Calculated properties

Formula	Space group	Case	Functional	Result
KNiCl3	P63cm	(10-10) surface, ending in Cl over KNiCl	r2SCAN+U	moment within spheres of topmost atoms (Ni) 1.67 μB
tau-MnAl	P4/mmm	(101) surface, ending in MnAl over MnAl	r²SCAN	moment within spheres of topmost atoms (Mn) 3.71 μB
cubic MnSrO$_3$	-	(1 1 0) surface, terminated by a half layer of O over SrMnO	r2SCAN+U	moment within spheres of topmost atoms (Mn) 2.34 μB
CrCuNa$_2$F$_7$	Pnma, no. 62	(1 1 0) surface, terminated by a half layer of F over F, F, 2 F, 2 F, Na$_4$Cu$_2$Cr$_2$, 2 F, 2 F, F, F, 2 F and F	r2SCAN+U	moment within spheres of topmost atoms (Cr) 2.39 μB; moment within spheres of topmost atoms (Cu) 0.75 μB
A15 GaV$_3$	-	(1 0 0) surface, terminated by a half layer of V over V$_2$Ga	r²SCAN	moment within spheres of topmost atoms (V) 1.96 μB
Ti$_3$P	P4$_2$/n, no. 86	(1 1 0) surface, terminated by 2 Ti over TiP	r²SCAN	moment within spheres of topmost atoms (Ti) 0.66 μB
IrMn$_3$	P6$_3$/mmc, no. 194	(10-10) surface, terminated by 2 Mn over MnIr	r²SCAN	moment within spheres of topmost atoms (Mn) 4.00 μB
CaCoC$_2$O$_6$	R-3, no. 148	(01-12) surface, terminated by a half layer of O over C, O, a half layer of O and CaCo	r2SCAN+U	moment within spheres of topmost atoms (Co) 2.59 μB
Pt$_5$Mn	C2/m, no. 12	(1 1 0) surface, terminated by a half layer of Mn over Pt	r²SCAN	moment within spheres of topmost atoms (Mn) 4.22 μB
CoV$_2$O$_{10}$P$_2$	P2$_1$/c, no. 14	(0 0 1) surface, terminated by O (out of O$_2$P) over O, V, O, OP (out of O$_2$P) and O	r2SCAN+U	moment within spheres of topmost atoms (V) 0.69 μB; moment within spheres of topmost atoms (Co) 2.48 μB
orthorhombic GaFeO$_3$	-	(1 0 0) surface, terminated by O (out of 3 O) over 2 O (out of 3 O) and Fe$_2$Ga$_2$O$_3$	r2SCAN+U	moment within spheres of topmost atoms (Fe) 3.20 μB
D03 AlFe$_3$	-	(1 1 0) surface, terminated by AlFe3 over AlFe3	r²SCAN	moment within spheres of topmost atoms (Fe) 2.87 μB
Chevrel-phase Mo$_6$YbS$_8$	-	(11-20) surface, terminated by a half layer of S over a half layer of S and Mo	r²SCAN	moment within spheres of topmost atoms (Yb) 0.33 μB
MnMg$_4$Te$_4$Se	I-4, no. 82	(2 1 0) surface, terminated by Mg over Mg$_2$MnTe$_4$Se	r2SCAN+rVV10	moment within spheres of topmost atoms (Mn) 4.41 μB
HfPdF$_6$	R-3, no. 148	(0001) surface, terminated by a half layer of Pd over 3 F	r²SCAN	moment within spheres of topmost atoms (Pd) 0.00 μB
Cr$_2$NiCuO$_8$	C2/m, no. 12	(1 1 2) surface, terminated by O over 2 O	r2SCAN+U	moment within spheres of topmost atoms (Ni) 1.64 μB; moment within spheres of topmost atoms (Cu) 0.61 μB